Crystal; Symmetry; Case; Functional; Calculated smallest direct gap [eV]
CuAgB2S2Se2; C2, no. 5; +1.6% biaxial strain in the (010) plane; DFT (LDA); 1.700